Simulation summary

At the r2SCAN meta-GGA level, Ce-doped t-ZrO<sub>2</sub> (P42/nmc, 6.25% Ce on cation sites) (clamped to the polar phase's (001) plane at -3% biaxial strain, in its own lowest orientation, one quasi-random Zr30Ce2O64 cell) (remark: not checked against measurements) shows an average high-frequency dielectric constant ε<sub>∞</sub> of 5.19.

At the HSE06 hybrid DFT level, polar orthorhombic (Pca21) HfO<sub>2</sub> with Pb on 9.38% of the cation sites and compensating vacancies on 4.69% of the O sites (stress-free, one quasi-random Hf29Pb3O61 cell) (remark: not checked against measurements) shows an average high-frequency dielectric constant ε<sub>∞</sub> of 4.55.

According to DFT (PBEsol), tetragonal (P42/nmc) ZrO<sub>2</sub> co-doped with 6.25 at.% Ba and 6.25 at.% Mo (cation basis) (stress-free, one quasi-random Zr28Ba2Mo2O64 cell) (remark: not checked against measurements; the tetragonal cell is distorted, and is tetragonal only on average) has an average high-frequency dielectric constant ε<sub>∞</sub> of 5.62.

At the r2SCAN meta-GGA level, monoclinic (P21/c) ZrO2 with Ta on 6.25% of the cation sites and N on 3.12% of the anion sites (stress-free, one quasi-random Zr30Ta2O62N2 cell) (remark: not checked against measurements) shows an average high-frequency dielectric constant ε<sub>∞</sub> of 5.01.

At the DFT (PBEsol) level, tetragonal (P42/nmc) HfO2 with Sc on 3.12% of the cation sites and Ta on 3.12% of the cation sites (stress-free, one quasi-random Hf30ScTaO64 cell) (remark: not checked against measurements; the cell is held, and may deform if free) shows an average high-frequency dielectric constant ε<sub>∞</sub> of 5.20.

At the r2SCAN+rVV10 level, monoclinic (P21/c) ZrO2 with Fe on 12.5% of the cation sites and compensating vacancies on 3.12% of the O sites (stress-free, one quasi-random Zr28Fe4O62 cell) (remark: not checked against measurements) shows an average high-frequency dielectric constant ε<sub>∞</sub> of 5.06.

According to r2SCAN meta-GGA, non-centrosymmetric orthorhombic HfO<sub>2</sub> (Pca2_1) with a cation-site Y fraction of 12.5%, a compensating O-site vacancy fraction of 3.12% and the dopants filling neighbouring cation sheets one at a time perpendicular to the a direction (stress-free, Hf28Y4O62 cell) (remark: not checked against measurements) has an average high-frequency dielectric constant ε<sub>∞</sub> of 4.57.

According to HSE06 hybrid DFT, tetragonal (P42/nmc) Hf<sub>0.5</sub>Zr<sub>0.5</sub>O<sub>2</sub> co-doped with 12.5 at.% Y and 6.25 at.% W (cation basis) (stress-free, one quasi-random Hf13Zr13Y4W2O64 cell) (remark: not checked against measurements; the tetragonal cell is distorted, and is tetragonal only on average) has an average high-frequency dielectric constant ε<sub>∞</sub> of 4.50.